DFT results

formula & space group & system & functional & remark & result \\
\hline
orthorhombic Ti$_{2}$ZnGe$_{3}$ & Amm2 & - & r2SCAN+SOC & - & energy of formation -0.4 eV/atom \\
tetragonal CoPt$_{5}$Fe$_{2}$ & I4/mmm & - & GGA-PBEsol & - & transverse speed of sound in a polycrystal 2.545 km/s; elastic Debye temperature 352.9 K \\
orthorhombic Ba$_{2}$PtZn & Amm2 & - & PET-OMAD-S (machine-learned potential) & - & energy of formation -0.5 eV/atom \\
rhombohedral PdCu$_{2}$Sn$_{4}$ & R-3m & - & HSE & - & elastic constant C33 131.3 GPa; elastic constant C44 35.02 GPa; Poisson's ratio (Hill average) 0.340; longitudinal speed of sound in a polycrystal 3.820 km/s; transverse speed of sound in a polycrystal 1.882 km/s; elastic Debye temperature 229.6 K \\
chalcopyrite AgTlSe2 & I-42d & -2.25% biaxial strain in the (100) plane, other dimensions held & CAM-B3LYP & - & energy relative to the unstrained cell 9.737 meV/atom; mean in-plane stress, positive in tension -2.466 GPa \\
CsInI2 & C2/c & - & HSE & - & calculated smallest direct gap 3.004 eV \\
orthorhombic Ti$_{3}$Fe & Immm & - & PET-OMat-S (machine-learned potential) & - & bulk modulus 131 GPa \\
Pb5Se4Te & C2/m & - & GGA-PBEsol & - & energy of formation -0.5 eV/atom \\
ZrTiPt & Imma & - & r²SCAN & - & volume 18 Å³/atom \\
monoclinic aluminum niobate & - & - & r²SCAN & - & longest distance from O to its first shell of neighbours 2.190 Å \\
monoclinic Cd$_{2}$MnI$_{5}$Cl & Cm & uniaxially strained by +3% along [100] & HSE & - & largest spin moment on one atom 4.598 μB \\
tetragonal AgCuHgSnTe$_{4}$ & I-4 & at 2 GPa & GGA-PBEsol & without LO-TO splitting & top optical phonon 192 cm-1 \\
tetragonal CaMg$_{2}$Ag$_{2}$ & I4/mmm & +2% biaxial (100) strain at constant perpendicular cell length & PBEsol+D3 & - & density of states within about 0.2 eV of the Fermi level 0.497 states/eV per atom \\
orthorhombic GaBAsSb & I2$_{1}$2$_{1}$2$_{1}$ & - & DFT-LDA & - & energy of formation 0.1 eV/atom \\
hexagonal In$_{2}$Sb & P6$_{3}$/mmc & - & r2SCAN+SOC & - & volume 27 Å³/atom \\
orthorhombic CoSiSO$_{2}$ & Pmc2$_{1}$ & at 4 GPa & AM05+U+SOC & - & net moment 0.6 μB/atom \\